Relaxed structures from a DFT study of C on Sb's site at the Ga core of the 30° Shockley partial in GaSb (F-43m)

They can include metastable forms and reference structures, such as a clean host or a free molecule. Learned potentials proposed many of the starting structures, and made any amorphous part.

The defect in the dipole's cell (CGa288Sb287, charge -1), relaxed in r2SCAN:
576
Lattice="23.1983 -21.2788 1.0439 21.9976 21.2788 -0.9209 0 0 17.3492" pbc="T T T"
Sb 13.516 10.187 -0.392
Ga 16.042 11.064 -0.251
Ga 31.086 11.053 -0.312
Sb 18.61 6.641 -0.198
Sb 26.142 6.618 -0.159
Ga 21.124 7.512 -0.163
Ga 28.642 7.491 -0.206
Sb 28.601 10.145 -0.223
Sb 21.09 10.167 -0.177
Ga 23.599 11.044 -0.17
Sb 16.067 13.73 -0.224
Ga 26.096 14.584 -0.164
Sb 23.726 3.083 -0.077
Ga 18.681 3.986 -0.126
Ga 26.225 3.965 -0.099
Sb 23.595 13.702 -0.133
Ga 18.593 14.603 -0.147
Sb 26.119 17.241 -0.084
Sb 18.651 17.261 -0.06
Ga 21.175 18.155 -0.028
Sb 14.021 -0.481 0.15
Ga 23.834 0.43 0.05
Ga 16.465 0.451 0.058
Ga 33.893 3.808 0.192
Ga 14.039 -3.146 0.305
Ga 29.072 -3.088 0.264
Sb 34.217 -3.86 0.416
Ga 11.613 -6.832 0.504
Ga 34.207 -6.546 0.53
Sb 11.63 -4.217 0.51
Sb 9.083 -7.592 0.64
Ga 6.608 -3.137 0.774
Ga 36.728 -2.944 0.925
Sb 6.647 -0.456 0.936
Ga 4.209 0.478 1.047
Sb 44.588 -0.457 1.18
Ga 42.111 0.448 1.241
Sb 4.555 3.121 1.306
Sb 36.86 -0.269 1.368
Ga 7.113 3.989 1.375
Sb 7.175 6.652 1.478
Ga 36.77 3.89 1.733
Sb 37.273 6.564 1.673
Ga 9.713 7.506 1.69
Ga 12.255 11.109 1.748
Sb 12.36 3.046 1.831
Ga 32.392 7.562 1.79
Sb 32.346 10.198 1.829
C 34.838 3.258 1.904
Ga 14.869 3.979 1.948
Sb 14.812 6.639 1.861
Sb 29.914 6.618 1.939
Sb 17.312 10.183 1.932
Sb 10.367 -0.676 2.005
Ga 29.969 3.953 2.019
Sb 22.382 6.624 2.016
Ga 17.332 7.522 1.955
Ga 24.886 7.499 2.009
Sb 24.849 10.154 1.995
Ga 27.35 11.03 1.952
Ga 19.83 11.056 1.989
Sb 19.84 13.715 2.026
Sb 27.336 13.683 1.986
Ga 22.352 14.596 2.047
Sb 32.651 -0.299 2.109
Sb 19.953 3.094 2.068
Sb 27.477 3.085 2.075
Ga 22.46 3.97 2.079
Sb 22.398 17.254 2.134
Ga 24.905 18.149 2.113
Sb 25.133 -0.458 2.209
Ga 20.102 0.444 2.242
Ga 27.625 0.432 2.166
Sb 17.614 -0.448 2.288
Ga 12.736 0.438 2.263
Sb 20.231 -18.166 2.384
Ga 22.739 -17.265 2.351
Sb 22.823 -14.61 2.432
Ga 25.335 -13.72 2.442
Ga 22.817 -6.654 2.439
Sb 22.767 -3.997 2.369
Ga 17.756 -3.103 2.395
Ga 25.271 -3.11 2.371
Ga 17.771 -13.788 2.502
Sb 17.817 -11.116 2.524
Sb 25.37 -11.059 2.472
Ga 20.316 -10.21 2.475
Ga 27.887 -10.168 2.518
Sb 20.315 -7.548 2.457
Sb 27.894 -7.503 2.49
Ga 15.315 -6.664 2.538
Sb 15.275 -4.008 2.483
Sb 30.4 -3.918 2.471
Ga 32.918 -2.944 2.514
Ga 34.821 1.27 2.475
Ga 30.413 -6.59 2.569
Ga 10.338 -3.266 2.616
Sb 32.94 -11.09 2.682
Ga 12.851 -10.225 2.665
Sb 12.837 -7.582 2.697
Sb 35.475 -7.489 2.731
Ga 7.832 -6.725 2.829
Sb 7.844 -4.079 2.888
Ga 38.002 -6.617 2.966
Sb 38.045 -3.949 3.047
Ga 8.108 0.451 2.995
Ga 40.601 -3.113 3.158
Sb 3.042 -0.46 3.221
Ga 0.567 0.454 3.285
Sb 40.857 -0.461 3.383
Ga 38.385 0.409 3.473
Sb 8.427 3.068 3.53
Ga 33.896 4.035 3.572
Sb 38.406 3.095 3.695
Ga 36.103 7.557 3.831
Ga 10.996 3.887 3.922
Sb 10.993 6.579 3.892
Sb 33.626 6.665 3.914
Sb 13.516 10.188 3.946
Ga 13.515 7.507 4.003
Ga 31.105 11.04 4.025
Sb 31.356 3.118 4.101
Sb 18.603 6.633 4.141
Ga 28.654 7.505 4.102
Sb 28.607 10.158 4.11
Ga 16.037 11.078 4.084
Sb 16.051 13.748 4.11
Sb 16.156 3.092 4.162
Ga 18.674 3.976 4.216
Ga 26.224 3.965 4.237
Sb 26.155 6.621 4.172
Ga 21.118 7.509 4.177
Sb 21.091 10.166 4.159
Ga 23.601 11.046 4.167
Sb 23.606 13.705 4.202
Ga 18.581 14.605 4.196
Ga 26.112 14.589 4.173
Sb 26.156 17.25 4.25
Ga 31.303 0.448 4.262
Sb 23.728 3.087 4.261
Sb 18.629 17.263 4.288
Ga 21.149 18.156 4.315
Sb 21.4 -0.449 4.396
Sb 28.836 -0.442 4.376
Ga 16.296 0.446 4.427
Ga 23.888 0.436 4.372
Sb 23.977 -18.161 4.511
Ga 18.916 -17.278 4.533
Ga 26.503 -17.262 4.527
Ga 21.512 -3.103 4.527
Sb 13.794 -0.476 4.545
Sb 19.057 -14.624 4.646
Sb 26.586 -14.604 4.614
Ga 21.559 -13.733 4.605
Sb 21.588 -11.074 4.638
Ga 24.095 -10.184 4.635
Sb 24.089 -7.527 4.616
Ga 19.075 -6.648 4.626
Ga 26.601 -6.642 4.641
Sb 19.021 -3.994 4.561
Sb 26.555 -3.988 4.56
Ga 14.011 -3.127 4.647
Ga 29.064 -3.083 4.598
Ga 29.111 -13.721 4.679
Sb 29.153 -11.055 4.7
Ga 16.6 -10.19 4.7
Sb 16.584 -7.539 4.69
Sb 14.119 -11.091 4.799
Ga 31.678 -10.168 4.821
Sb 31.699 -7.489 4.762
Sb 34.251 -3.865 4.751
Ga 11.55 -6.657 4.851
Ga 34.217 -6.549 4.858
Sb 11.524 -3.985 4.863
Sb 9.078 -7.588 4.983
Ga 34.915 0.829 5.014
Ga 6.67 -3.151 5.106
Ga 36.809 -3.06 5.237
Sb 6.913 -0.482 5.213
Ga 4.411 0.45 5.337
Sb 44.487 -0.454 5.548
Sb 37.128 -0.439 5.643
Ga 42 0.449 5.621
Sb 4.582 3.109 5.631
Ga 7.127 3.981 5.694
Sb 7.185 6.647 5.802
Ga 37.34 4.057 5.941
Sb 34.854 3.286 5.989
Sb 37.358 6.698 5.986
Ga 9.718 7.505 6.019
Ga 32.397 7.489 6.134
Ga 12.253 11.11 6.085
Sb 12.321 3.028 6.189
Sb 14.8 6.623 6.204
Sb 32.363 10.146 6.163
Ga 14.851 3.956 6.295
Ga 30.036 3.977 6.258
Sb 29.901 6.627 6.267
Ga 17.323 7.514 6.292
Ga 24.892 7.498 6.339
Sb 17.307 10.177 6.263
Sb 24.849 10.152 6.332
Ga 19.829 11.049 6.325
Ga 27.351 11.023 6.291
Sb 27.331 13.675 6.331
Sb 32.796 -0.325 6.352
Sb 19.958 3.094 6.405
Sb 27.526 3.092 6.387
Ga 22.462 3.97 6.418
Sb 22.387 6.624 6.351
Sb 19.843 13.708 6.357
Ga 22.356 14.594 6.378
Ga 24.914 18.154 6.436
Ga 20.128 0.443 6.538
Ga 27.604 0.439 6.538
Sb 22.406 17.253 6.458
Sb 17.647 -0.455 6.559
Sb 25.119 -0.45 6.572
Sb 20.176 -18.162 6.696
Ga 22.7 -17.269 6.677
Sb 22.776 -3.984 6.71
Ga 17.758 -3.109 6.718
Ga 25.279 -3.102 6.709
Sb 22.808 -14.612 6.768
Ga 17.841 -13.704 6.832
Ga 25.322 -13.719 6.779
Sb 25.363 -11.059 6.808
Ga 20.349 -10.175 6.815
Sb 20.329 -7.521 6.799
Sb 27.891 -7.508 6.825
Ga 22.83 -6.639 6.779
Sb 15.278 -4.017 6.802
Sb 30.392 -3.935 6.798
Ga 32.905 -2.963 6.824
Ga 12.569 0.421 6.765
Sb 17.854 -11.054 6.863
Ga 27.881 -10.172 6.856
Ga 15.321 -6.673 6.861
Ga 30.411 -6.604 6.901
Sb 32.94 -11.092 7.016
Ga 12.853 -10.236 6.964
Sb 12.839 -7.593 6.961
Sb 35.469 -7.489 7.073
Ga 10.308 -3.263 7.143
Ga 7.827 -6.737 7.176
Ga 37.998 -6.634 7.326
Sb 7.82 -4.095 7.264
Sb 38.038 -3.971 7.43
Ga 40.58 -3.109 7.513
Sb 3.094 -0.452 7.478
Ga 7.935 0.474 7.502
Ga 0.614 0.455 7.557
Sb 10.29 -0.67 7.754
Sb 40.731 -0.445 7.783
Ga 38.232 0.488 7.912
Sb 8.383 3.089 7.888
Sb 38.492 3.141 8.108
Sb 10.98 6.585 8.233
Ga 36.121 7.56 8.183
Ga 10.97 3.898 8.272
Ga 33.665 4.024 8.282
Sb 33.635 6.671 8.314
Ga 13.507 7.508 8.341
Sb 13.514 10.187 8.282
Ga 31.102 11.018 8.348
Sb 28.607 10.141 8.447
Ga 16.042 11.062 8.422
Sb 16.066 13.726 8.449
Ga 31.449 0.482 8.52
Sb 16.178 3.09 8.499
Sb 31.203 3.124 8.482
Sb 18.611 6.643 8.478
Sb 26.15 6.616 8.509
Ga 21.126 7.511 8.514
Ga 28.649 7.489 8.451
Sb 21.091 10.167 8.499
Ga 23.602 11.042 8.507
Sb 23.595 13.7 8.542
Ga 18.591 14.6 8.527
Ga 26.098 14.581 8.513
Sb 23.745 3.086 8.591
Ga 18.685 3.988 8.553
Ga 26.252 3.964 8.555
Sb 26.118 17.239 8.591
Sb 18.652 17.258 8.614
Ga 21.174 18.154 8.646
Sb 21.352 -0.447 8.744
Sb 28.944 -0.437 8.678
Ga 23.846 0.433 8.721
Ga 16.464 0.45 8.733
Sb 23.975 -18.16 8.827
Ga 26.503 -17.266 8.845
Sb 14.02 -0.483 8.826
Ga 18.996 -17.273 8.92
Sb 26.587 -14.608 8.94
Ga 21.567 -13.726 8.95
Sb 19.008 -3.986 8.9
Sb 26.564 -3.98 8.896
Ga 21.503 -3.099 8.864
Ga 29.076 -3.086 8.93
Sb 19.067 -14.613 8.988
Ga 29.115 -13.734 9.008
Sb 21.598 -11.067 8.978
Sb 29.152 -11.066 9.034
Ga 16.594 -10.186 9.042
Ga 24.104 -10.18 8.976
Sb 16.569 -7.533 9.033
Sb 24.098 -7.522 8.953
Ga 19.063 -6.642 8.966
Ga 26.609 -6.637 8.977
Ga 14.039 -3.148 8.98
Sb 14.1 -11.069 9.138
Sb 31.69 -7.495 9.101
Sb 34.224 -3.862 9.089
Ga 31.676 -10.174 9.156
Ga 11.615 -6.837 9.179
Ga 34.207 -6.548 9.199
Sb 11.63 -4.221 9.185
Sb 9.092 -7.618 9.31
Ga 6.609 -3.142 9.453
Ga 36.768 -3.024 9.599
Sb 6.645 -0.459 9.611
Ga 4.207 0.476 9.719
Sb 44.578 -0.457 9.85
Ga 42.097 0.446 9.908
Sb 4.541 3.121 9.979
Ga 7.103 3.989 10.049
Sb 36.918 -0.381 10.075
Sb 7.17 6.652 10.152
Ga 37.309 4.052 10.324
Sb 37.351 6.691 10.345
Ga 9.709 7.504 10.364
Ga 12.252 11.106 10.423
Sb 12.359 3.046 10.505
Sb 34.824 3.234 10.535
Sb 14.812 6.64 10.536
Ga 32.379 7.544 10.497
Sb 32.353 10.184 10.514
Ga 14.868 3.979 10.623
Sb 29.902 6.626 10.618
Ga 17.332 7.524 10.631
Sb 17.31 10.185 10.608
Ga 27.359 11.023 10.629
Sb 10.365 -0.678 10.681
Sb 19.97 3.096 10.743
Sb 27.491 3.086 10.746
Ga 29.979 3.971 10.687
Sb 22.39 6.623 10.691
Ga 24.897 7.494 10.684
Sb 24.856 10.149 10.67
Ga 19.83 11.056 10.664
Sb 19.838 13.714 10.701
Sb 27.34 13.676 10.66
Ga 22.351 14.596 10.721
Sb 32.53 -0.427 10.799
Ga 27.645 0.432 10.833
Ga 22.484 3.969 10.756
Sb 22.396 17.254 10.81
Ga 24.904 18.149 10.787
Sb 25.147 -0.452 10.88
Ga 12.734 0.436 10.938
Ga 20.107 0.446 10.914
Ga 22.746 -17.27 11.026
Sb 22.775 -3.985 11.042
Ga 25.278 -3.104 11.044
Sb 17.617 -0.447 10.962
Sb 20.244 -18.168 11.062
Sb 22.82 -14.613 11.107
Ga 25.331 -13.727 11.116
Sb 25.363 -11.068 11.147
Ga 20.347 -10.178 11.15
Sb 20.33 -7.524 11.131
Ga 22.831 -6.64 11.113
Sb 30.358 -3.973 11.144
Ga 17.759 -3.102 11.07
Ga 17.843 -13.713 11.176
Sb 17.851 -11.062 11.199
Ga 27.878 -10.185 11.192
Sb 27.876 -7.525 11.164
Ga 15.317 -6.664 11.214
Ga 30.392 -6.632 11.244
Sb 15.277 -4.008 11.159
Ga 32.869 -3.042 11.194
Ga 12.858 -10.232 11.345
Ga 10.338 -3.269 11.291
Sb 32.936 -11.093 11.356
Sb 12.839 -7.587 11.373
Sb 35.472 -7.493 11.406
Ga 34.811 0.722 11.368
Ga 7.842 -6.747 11.503
Sb 7.847 -4.095 11.562
Ga 38.007 -6.645 11.652
Sb 38.059 -3.986 11.739
Ga 8.107 0.452 11.669
Ga 40.607 -3.123 11.838
Sb 3.04 -0.46 11.892
Ga 0.564 0.455 11.955
Sb 40.879 -0.47 12.068
Ga 38.411 0.396 12.171
Sb 8.423 3.07 12.202
Sb 38.519 3.082 12.439
Ga 36.119 7.542 12.546
Ga 10.993 3.888 12.595
Sb 10.991 6.58 12.566
Sb 13.514 10.189 12.622
Sb 33.603 6.746 12.684
Ga 13.513 7.508 12.677
Ga 31.117 11.016 12.724
Sb 16.159 3.092 12.834
Ga 33.656 4.134 12.779
Sb 18.605 6.633 12.815
Ga 28.659 7.5 12.8
Sb 21.092 10.165 12.833
Sb 28.612 10.153 12.793
Ga 23.603 11.045 12.84
Ga 16.037 11.075 12.766
Sb 16.052 13.743 12.8
Ga 26.113 14.588 12.846
Sb 23.755 3.089 12.944
Sb 31.228 3.081 12.852
Ga 18.678 3.976 12.887
Ga 26.263 3.962 12.933
Sb 26.162 6.617 12.854
Ga 21.12 7.508 12.85
Sb 23.607 13.704 12.875
Ga 18.581 14.602 12.873
Sb 26.157 17.249 12.922
Ga 23.894 0.436 13.044
Ga 31.286 0.401 12.986
Sb 18.63 17.259 12.97
Ga 21.15 18.155 12.993
Sb 28.813 -0.457 13.064
Sb 21.404 -0.447 13.069
Ga 16.297 0.446 13.101
Sb 23.966 -18.16 13.199
Ga 26.494 -17.265 13.207
Sb 19.023 -3.992 13.236
Sb 26.544 -3.996 13.237
Ga 21.515 -3.1 13.202
Sb 13.794 -0.477 13.219
Ga 18.999 -17.279 13.257
Sb 19.07 -14.62 13.329
Sb 26.582 -14.607 13.29
Ga 21.568 -13.729 13.286
Sb 21.592 -11.071 13.316
Ga 24.098 -10.186 13.312
Sb 24.086 -7.529 13.292
Ga 26.596 -6.65 13.318
Ga 19.077 -6.646 13.302
Ga 14.011 -3.129 13.322
Ga 29.051 -3.1 13.276
Ga 29.108 -13.725 13.355
Sb 29.15 -11.06 13.376
Ga 16.603 -10.188 13.381
Sb 16.584 -7.537 13.368
Sb 31.695 -7.498 13.439
Sb 34.244 -3.873 13.433
Sb 14.121 -11.1 13.481
Ga 31.676 -10.174 13.497
Ga 11.552 -6.661 13.527
Ga 34.216 -6.556 13.537
Sb 11.524 -3.988 13.538
Sb 9.084 -7.605 13.665
Ga 6.67 -3.153 13.775
Ga 36.813 -3.069 13.914
Sb 6.912 -0.483 13.884
Ga 34.911 0.746 13.887
Ga 4.41 0.45 14.01
Sb 44.501 -0.455 14.224
Ga 42.023 0.453 14.302
Sb 4.583 3.109 14.307
Sb 37.184 -0.459 14.362
Ga 7.127 3.982 14.368
Sb 7.185 6.648 14.478
Ga 37.315 4.019 14.642
Sb 37.347 6.668 14.697
Ga 9.718 7.506 14.695
Ga 12.254 11.111 14.762
Sb 12.321 3.029 14.861
Sb 14.8 6.623 14.877
Ga 32.402 7.487 14.926
Sb 32.362 10.146 14.891
Sb 17.309 10.175 14.941
Sb 34.852 3.182 14.953
Ga 14.851 3.955 14.966
Sb 22.387 6.624 15.025
Sb 29.903 6.623 14.971
Ga 17.324 7.512 14.967
Ga 24.892 7.497 15.017
Sb 24.848 10.152 15.006
Ga 19.83 11.049 14.999
Ga 27.349 11.023 14.969
Sb 19.845 13.707 15.033
Sb 27.331 13.676 15.005
Sb 32.748 -0.371 15.092
Sb 19.959 3.093 15.076
Sb 27.536 3.09 15.117
Ga 22.464 3.969 15.09
Ga 30.051 3.973 15.051
Ga 22.357 14.594 15.052
Sb 22.408 17.253 15.134
Ga 24.916 18.154 15.11
Sb 17.648 -0.455 15.233
Ga 20.129 0.442 15.211
Ga 27.587 0.435 15.226
Sb 25.106 -0.454 15.25
Sb 20.182 -18.162 15.439
Ga 22.703 -17.27 15.385
Sb 22.772 -3.988 15.387
Ga 17.758 -3.11 15.394
Ga 25.275 -3.106 15.389
Ga 12.569 0.423 15.438
Sb 22.808 -14.614 15.451
Ga 17.83 -13.72 15.512
Ga 25.321 -13.722 15.458
Sb 17.847 -11.068 15.542
Sb 25.36 -11.063 15.486
Ga 20.343 -10.182 15.491
Ga 27.878 -10.178 15.533
Sb 20.325 -7.527 15.476
Sb 27.883 -7.517 15.502
Ga 15.32 -6.674 15.54
Ga 22.826 -6.643 15.456
Sb 15.278 -4.018 15.478
Sb 30.373 -3.955 15.476
Ga 32.883 -3.002 15.512
Ga 12.852 -10.24 15.649
Sb 12.84 -7.596 15.638
Ga 30.402 -6.618 15.577
Sb 32.94 -11.091 15.694
Sb 35.469 -7.487 15.752
Ga 7.825 -6.732 15.847
Ga 10.308 -3.262 15.816
Sb 7.819 -4.091 15.935
Ga 37.995 -6.62 16.012
Sb 38.025 -3.951 16.126
Ga 40.575 -3.104 16.191
Sb 3.1 -0.453 16.154
Ga 0.622 0.456 16.236
Ga 7.935 0.475 16.174
Sb 10.29 -0.668 16.427
Sb 40.766 -0.444 16.462
Ga 38.288 0.501 16.612
Sb 8.387 3.09 16.56
Sb 38.363 3.151 16.886
Ga 10.974 3.899 16.946
Sb 10.982 6.586 16.908
Ga 36.087 7.545 16.891
Ga 13.509 7.508 17.015
Sb 33.663 6.518 17.054
Ga 31.404 0.47 17.247
Sb 16.175 3.09 17.171
Sb 31.314 3.114 17.247
Sb 21.343 -0.452 17.421
Sb 28.914 -0.446 17.363
Sb 23.991 -18.161 17.517
Ga 26.515 -17.264 17.527
Ga 21.498 -3.105 17.541
Ga 18.899 -17.281 17.64
Sb 26.592 -14.607 17.617
Ga 21.554 -13.734 17.629
Sb 24.093 -7.528 17.63
Ga 19.057 -6.649 17.643
Sb 19.004 -3.993 17.576
Sb 26.56 -3.985 17.575
Sb 19.05 -14.626 17.671
Ga 29.119 -13.732 17.685
Sb 21.589 -11.076 17.656
Sb 29.154 -11.063 17.711
Ga 16.585 -10.2 17.721
Ga 24.096 -10.185 17.653
Sb 16.565 -7.544 17.71
Ga 26.604 -6.641 17.655
Sb 14.093 -11.083 17.817
Ga 31.677 -10.171 17.834
Sb 31.691 -7.491 17.778
